First-principles data

PBEsol+DMFT gives LuMn2Sn2 (space group I4/mmm) (cell parameters taken from LuMn2Ge2) a largest lasting moment of a d shell in the paramagnet of 2.496 μB and a largest instantaneous moment of a d shell of 2.939 μB.
PBEsol+DMFT gives Al2CoCuPt2Ta2 (space group P-4m2) a largest lasting moment of a d shell in the paramagnet of 0.834 μB, a largest instantaneous moment of a d shell of 1.520 μB and a mass enhancement of the quasiparticles of 1.725.
PBEsol+DMFT predicts that Co5W (space group Cmmm) has a largest lasting moment of a d shell in the paramagnet of 0.387 μB, a largest instantaneous moment of a d shell of 1.501 μB and a mass enhancement of the quasiparticles of 1.642.
PBEsol+DMFT gives MoCrIr6 (space group P4/mmm) (-1.5% uniaxial strain along [100]) a largest lasting moment of a d shell in the paramagnet of 1.653 μB, a largest instantaneous moment of a d shell of 2.543 μB and a mass enhancement of the quasiparticles of 2.085.
PBEsol+DMFT predicts that Cu2GaMn (space group F-43m) has a largest lasting moment of a d shell in the paramagnet of 3.167 μB and a largest instantaneous moment of a d shell of 3.377 μB.
PBEsol+DMFT predicts that CuAl2-type FeGe2 (uniaxially strained by +0.75% along [001]) has a largest lasting moment of a d shell in the paramagnet of 0.912 μB, a largest instantaneous moment of a d shell of 1.893 μB and a mass enhancement of the quasiparticles of 2.527.
PBEsol+DMFT predicts that CoSe8Ti4 (space group C2/m) (cell parameters taken from Ti4CoS8) has a largest lasting moment of a d shell in the paramagnet of 0.369 μB, a largest instantaneous moment of a d shell of 1.500 μB and a mass enhancement of the quasiparticles of 1.349.
PBEsol+DMFT gives F2MoOTl (space group Imma) (C2/m ordered phase) a largest lasting moment of a d shell in the paramagnet of 0.890 μB, a largest instantaneous moment of a d shell of 1.889 μB and a mass enhancement of the quasiparticles of 2.106.
PBEsol+DMFT gives Co5NiSn6 (space group Cmmm) a largest lasting moment of a d shell in the paramagnet of 0.431 μB, a largest instantaneous moment of a d shell of 1.387 μB and a mass enhancement of the quasiparticles of 1.623.
PBEsol+DMFT predicts that CdNi4Y (space group F-43m) (biaxial ε∥ = -1%, (001) plane) has a largest lasting moment of a d shell in the paramagnet of 0.124 μB, a largest instantaneous moment of a d shell of 0.997 μB and a mass enhancement of the quasiparticles of 1.620.
PBEsol+DMFT predicts that AlFeMnW (space group F-43m) has a largest lasting moment of a d shell in the paramagnet of 0.087 μB, a largest instantaneous moment of a d shell of 1.771 μB and a mass enhancement of the quasiparticles of 1.219.
PBEsol+DMFT predicts that A15 AuV3 (+2% uniaxial deformation along [110], cell otherwise fixed) has a largest lasting moment of a d shell in the paramagnet of 0.585 μB, a largest instantaneous moment of a d shell of 2.016 μB and a mass enhancement of the quasiparticles of 1.559.